Computed values

Cs2BaPtO4 (I-4m2) was studied in DFT-PBEsol, where its density of states within about 0.2 eV of the Fermi level equals 1.266 states/eV per atom.
tetragonal Al2 Ru1 W1 (I4/mmm) was studied in DFT (LDA), where its density of states within about 0.2 eV of the Fermi level equals 0.708 states/eV per atom and its mean Fermi velocity equals 5.297 10⁵ m/s.
Within LDA (VWN), tetragonal Cd5 Cu1 (P4/mmm) is found to have a density of states within about 0.2 eV of the Fermi level of 0.381 states/eV per atom.
Within DFT-r2SCAN, NiAg2Zn3 (P4/mmm) is found to have a density of states within about 0.2 eV of the Fermi level of 0.365 states/eV per atom, a Drude plasma energy (along c) of 7.637 eV, a resistivity times mean free path, ρλ (mean over directions) of 8.145 10⁻¹⁶ Ω m², a resistivity times mean free path, ρλ (in the basal plane) of 7.564 10⁻¹⁶ Ω m² and a resistivity times mean free path, ρλ (along c) of 9.622 10⁻¹⁶ Ω m².
Within DFT-r2SCAN, orthorhombic Al1 La2 Ni2 (Immm) is found to have a density of states within about 0.2 eV of the Fermi level of 0.742 states/eV per atom.
Within DFT-HSE06, orthorhombic Al2 Ba2 Ge1 Si1 Zn4 (Amm2) (-2.25% strain along [001], no Poisson relaxation) is found to have a density of states within about 0.2 eV of the Fermi level of 0.314 states/eV per atom.
cubic Au1 Ir2 (Fd-3m) was studied in r2SCAN+rVV10, where its density of states within about 0.2 eV of the Fermi level equals 1.035 states/eV per atom, its spin polarisation near the Fermi level equals -51.44 % and its largest spin moment on one atom equals 0.662 μB.
Within DFT-r2SCAN, ThSi2-type barium digermanide (I41/amd) is found to have a density of states within about 0.2 eV of the Fermi level of 0.356 states/eV per atom, a resistivity times mean free path, ρλ (mean over directions) of 34.10 10⁻¹⁶ Ω m², a resistivity times mean free path, ρλ (in the basal plane) of 29.73 10⁻¹⁶ Ω m² and a resistivity times mean free path, ρλ (along c) of 48.29 10⁻¹⁶ Ω m².